Calculated properties

compound; symmetry; case; theory; remark; result
monoclinic intermetallic Co2Pt2Ni3; C2/m; uniaxial strain ∥ [010]: +1.6%; DFT (PBEsol); -; "d_max from Ni to its first coordination shell 2.610 Å; average transverse strain -0.582 %"
orthorhombic intermetallic MnFeNi2; Pmmm; -; DFT (PBEsol); not the ground state; d_max from Ni to its first coordination shell 2.486 Å
γ-MoNi3; -; (010)-plane biaxial strain: -1.2%; r2SCAN meta-GGA; -; "d_max from Ni to its first coordination shell 2.549 Å; strain component in the direction normal to (010) 0.975 %"
monoclinic ruthenium nickel silicide Ru5NiSi6; C2/m; uniaxial strain ∥ [010]: -1%; r2SCAN meta-GGA; -; "d_max from Ni to its first coordination shell 2.499 Å; average transverse strain 0.388 %"
orthorhombic intermetallic Fe2PtNi5; Cmmm; -; DFT (PBEsol); -; d_max from Ni to its first coordination shell 2.618 Å
orthorhombic lanthanum nickel oxide La4NiO8; Cmmm; uniaxial strain ∥ [001]: -1%; r2SCAN meta-GGA; -; "d_max from Ni to its first coordination shell 2.002 Å; average transverse strain 0.320 %"
orthorhombic intermetallic Mn4FeNi3; Pmmm; uniaxial strain ∥ [010]: +1%; DFT (PBEsol); -; "d_max from Ni to its first coordination shell 2.883 Å; average transverse strain -0.307 %"
orthorhombic zirconium nickel germanide ZrNiGe; Pnma; uniaxial strain ∥ [100]: +2%; r2SCAN meta-GGA; -; "d_max from Ni to its first coordination shell 3.161 Å; average transverse strain -0.498 %"
monoclinic NiN4H6O4; C2/m; at 6 GPa; r2SCAN+rVV10; -; "d_max from Ni to its first coordination shell 1.872 Å; (V − V0)/V0 -18.73 %"
Co2Ni2Cu3; Imm2; -; DFT (PBEsol); -; d_max from Ni to its first coordination shell 2.505 Å
orthorhombic intermetallic Ni2Cu3; Immm; (100)-plane biaxial strain: +1%; DFT (PBEsol); -; "d_max from Ni to its first coordination shell 2.537 Å; strain component in the direction normal to (100) -0.728 %"
monoclinic Zr2TiPd2Ni2As4; Pm; (001)-plane biaxial strain: -3%; r2SCAN meta-GGA; -; "d_max from Ni to its first coordination shell 2.846 Å; strain component in the direction normal to (001) 2.604 %"
triclinic intermetallic Mn5FePt2Ni8; P-1; (001)-plane biaxial strain: -3%; DFT (PBEsol); doubtful; "d_max from Ni to its first coordination shell 2.726 Å; strain component in the direction normal to (001) 1.496 %"
orthorhombic cobalt platinum nickel silicide CoPt3Ni2Si3; Imm2; -; r2SCAN meta-GGA; -; d_max from Ni to its first coordination shell 2.872 Å
orthorhombic intermetallic Ni6Cu5Al; Immm; uniaxial strain ∥ [010]: +1%; r2SCAN meta-GGA; -; "d_max from Ni to its first coordination shell 2.523 Å; average transverse strain -0.438 %"
Fe3Ni; P2/m; -1% uniaxial strain along [100]; DFT (PBEsol); -; "d_max from Ni to its first coordination shell 2.444 Å; average transverse strain 0.177 %"
monoclinic cobalt palladium nickel silicide CoPd2NiSi4; Pm; (001)-plane biaxial strain: -1%; r2SCAN meta-GGA; -; "d_max from Ni to its first coordination shell 2.799 Å; strain component in the direction normal to (001) 0.730 %"
monoclinic titanium palladium nickel silicide Ti5Pd2NiSi8; Pm; (001)-plane biaxial strain: +2%; r2SCAN meta-GGA; -; "d_max from Ni to its first coordination shell 2.527 Å; strain component in the direction normal to (001) -1.698 %"
orthorhombic intermetallic RhNiAgIn3; Amm2; -; r2SCAN meta-GGA; -; d_max from Ni to its first coordination shell 2.813 Å
Hf2ZrNi4Si4; Immm; +1% uniaxial strain along [001]; r2SCAN meta-GGA; -; "d_max from Ni to its first coordination shell 2.801 Å; average transverse strain -0.218 %"
monoclinic nickel silver indium antimonide Ni3Ag6InSb; Cm; uniaxial strain ∥ [010]: -0.5%; r2SCAN meta-GGA; -; d_max from Ni to its first coordination shell 3.008 Å
monoclinic intermetallic Ru2NiCu5; C2/m; at 5 GPa; r2SCAN meta-GGA; -; "d_max from Ni to its first coordination shell 2.960 Å; (V − V0)/V0 -2.316 %"
monoclinic nickel silver tin antimonide Ni3AgSn2Sb; Cm; at 4 GPa; r2SCAN meta-GGA; -; "d_max from Ni to its first coordination shell 2.766 Å; (V − V0)/V0 -3.367 %"
orthorhombic intermetallic Ru3Ni; Pmm2; -; r2SCAN meta-GGA; -; d_max from Ni to its first coordination shell 2.694 Å